DFT results

transition-state theory on rev-vdW-DF2//r2SCAN+rVV10 gives the etch step (*N)2SnF2 + HF(g) → (*N)SnF3···*NH (HF adding across the Sn-N back bond; once the site has reacted with 1 HF; Sn in place of the reacting Si atom; the site also has a dative bond to *NH2) on (0001)-oriented β-Si3N4 covered by NH2 and NH species at respective areal densities of 6.0 and 6.0 per nm² (1.50 nm² surface cell) (remark: r2SCAN+rVV10 missed its lab check on barriers) a common logarithm of the rate in s⁻¹ per empty site for crossing the barrier from the gas at 1 Torr and 600 °C of 4.2, a log10 of the rate constant in s⁻¹ for passage from the adsorbed state through the TS at 25 °C of 4.9, a log10 of the rate constant in s⁻¹ for passage from the adsorbed state through the TS at 250 °C of 8.1 and a log10 of the rate constant in s⁻¹ for passage from the adsorbed state through the TS at 600 °C of 9.9.

transition-state theory on rev-vdW-DF2//r2SCAN+rVV10 gives the reaction O-Sn(tBu)(NMe2)2* + H2O → O-Sn(tBu)(NMe2)(OH)* + HNMe2 (co-reactant's ligand exchange; following O-H* + Sn(tBu)(NMe2)3 → O-Sn(tBu)(NMe2)2* + HNMe2; the grafted Sn is bonded to one O and one OH of the surface) on hydroxylated β-Ga2O3(010), with 5.8 terminal OH and 5.8 bridging OH per nm² (1.37 nm² cell) (remark: r2SCAN+rVV10 missed its lab check on barriers; a higher saddle may lie on the way; a lower path may exist; the barrier may be largely the molecule's release from another site) a lg(r/s⁻¹) per free surface site, gas → TS, 1 Torr, 100 °C of 1.2, a lg(r/s⁻¹) per free surface site, gas → TS, 1 Torr, 200 °C of 1.4, a lg(r/s⁻¹) per free surface site, gas → TS, 1 Torr, 300 °C of 1.6, a lg(r/s⁻¹) per free surface site, gas → TS, 1 Torr, 400 °C of 1.7, a common logarithm of the rate constant in s⁻¹ for the adsorbed reactant to cross the barrier at 100 °C of 4.1 and a common logarithm of the rate constant in s⁻¹ for the adsorbed reactant to cross the barrier at 200 °C of 6.1.

transition-state theory on r2SCAN+rVV10 gives the reaction NH3(g) → NH2* + H* (dissociative adsorption) at two bonded surface atoms (bare C and bare C) on otherwise hydrogen-terminated diamond(110) (1.07 nm² surface cell) (remark: this method missed its lab check on barriers) a lg(r/s⁻¹) per free surface site, gas → TS, 1 Torr, 700 °C of -3.7, a lg(r/s⁻¹) per free surface site, gas → TS, 1 Torr, 900 °C of -2.7 and a lg(r/s⁻¹) per free surface site, gas → TS, 1 Torr, 1100 °C of -2.0.

transition-state theory on rev-vdW-DF2//r2SCAN+rVV10 predicts that the ligand transfer F* + TiCl4 → Cl* + TiFCl3, which hands Cl to a top Zr atom (originally bonded to 6 F) on non-crystalline ZrF4 (1.39 nm² surface cell) (remark: r2SCAN+rVV10 missed its lab check on barriers; a higher saddle may lie on the way; one site of one small amorphous model; the products lie above the transition state) has a log10 of the pseudo-first-order rate constant in s⁻¹ per free site, from the gas at 1 Torr and 150 °C of 2.9, a log10 of the pseudo-first-order rate constant in s⁻¹ per free site, from the gas at 1 Torr and 250 °C of 2.4 and a log10 of the pseudo-first-order rate constant in s⁻¹ per free site, from the gas at 1 Torr and 350 °C of 2.1.

transition-state theory on HSE06-D3(BJ)//r2SCAN+rVV10 predicts that the etch step CCl4(g) → CCl3 (near the surface, with no covalent bond to it) + Cl (on 1 Ga) (CCl4 breaking its C-Cl bond) on bare GaP(110) (1.25 nm² cell) (remark: not checked against measurements) has a log10 of the pseudo-first-order rate constant in s⁻¹ per free site, from the gas at 1 Torr and 25 °C of -1.7, a log10 of the pseudo-first-order rate constant in s⁻¹ per free site, from the gas at 1 Torr and 250 °C of 0.1, a log10 of the pseudo-first-order rate constant in s⁻¹ per free site, from the gas at 1 Torr and 600 °C of 1.2, a lg(k/s⁻¹) at 25 °C, reactant already adsorbed of 0.4, a lg(k/s⁻¹) at 250 °C, reactant already adsorbed of 5.8 and a lg(k/s⁻¹) at 600 °C, reactant already adsorbed of 8.6.

transition-state theory on r2SCAN+rVV10 predicts that the etch step (*Si)(*SiH)2Si(CH3) + H2O(g) → (*Si)(*SiH)Si(CH3)(OH) + *SiH2 (H2O breaking the Si-Si chain bond) on (110) surface of silicon with every outermost atom terminated by a single hydrogen atom (1.25 nm² surface cell) (remark: this method missed its lab check on barriers) has a common logarithm of the rate in s⁻¹ per empty site for crossing the barrier from the gas at 1 Torr and 25 °C of -35.7, a common logarithm of the rate in s⁻¹ per empty site for crossing the barrier from the gas at 1 Torr and 250 °C of -19.6, a common logarithm of the rate in s⁻¹ per empty site for crossing the barrier from the gas at 1 Torr and 600 °C of -10.8, a log10 of the rate constant in s⁻¹ for passage from the adsorbed state through the TS at 25 °C of -29.9 and a log10 of the rate constant in s⁻¹ for passage from the adsorbed state through the TS at 250 °C of -13.0.

transition-state theory on HSE06-D3(BJ)//r2SCAN+rVV10 gives the reaction H2O(g) → OH* + H* (dissociative adsorption; OH goes to the Sn atom and H to the Ge atom) at the two atoms of one dimer (bare Ge and bare Sn) on otherwise hydrogen-covered germanium (001)-(2×1) surface (2.56 nm² surface cell) (remark: r2SCAN+rVV10 missed its lab check on barriers) a lg(r/s⁻¹) per free surface site, gas → TS, 1 Torr, 300 °C of -2.0, a lg(r/s⁻¹) per free surface site, gas → TS, 1 Torr, 400 °C of -1.3, a lg(r/s⁻¹) per free surface site, gas → TS, 1 Torr, 500 °C of -0.8, a common logarithm of the rate constant in s⁻¹ for the adsorbed reactant to cross the barrier at 300 °C of 3.7, a common logarithm of the rate constant in s⁻¹ for the adsorbed reactant to cross the barrier at 400 °C of 4.9 and a common logarithm of the rate constant in s⁻¹ for the adsorbed reactant to cross the barrier at 500 °C of 5.8.

transition-state theory on HSE06-D3(BJ)//r2SCAN+rVV10 gives the etch step (*O)SiF3 + H2O(g) → *OH + SiF3(OH)(g) (H2O breaking the last Si-O back bond; once the site has reacted with 2 HF) on amorphous SiO2 with a free OH density of 1.4 nm⁻² (four-coordinate Si site, Si-F = 1.56/1.57/1.58 Å and Si-O = 1.59 Å in the initial state, 1.59 Å bond dissociates, 1.45 nm² periodic cell) (remark: r2SCAN+rVV10 missed its lab check on barriers; a higher saddle may lie on the way; one patch of a glass that a learned potential made; one site of one small amorphous model; the surface is metastable, as it has a lower form) a common logarithm of the rate in s⁻¹ per empty site for crossing the barrier from the gas at 1 Torr and 25 °C of -6.7, a common logarithm of the rate in s⁻¹ per empty site for crossing the barrier from the gas at 1 Torr and 250 °C of -3.2, a common logarithm of the rate in s⁻¹ per empty site for crossing the barrier from the gas at 1 Torr and 600 °C of -1.2, a log10 of the rate constant in s⁻¹ for passage from the adsorbed state through the TS at 25 °C of -2.6, a log10 of the rate constant in s⁻¹ for passage from the adsorbed state through the TS at 250 °C of 4.0 and a log10 of the rate constant in s⁻¹ for passage from the adsorbed state through the TS at 600 °C of 7.5.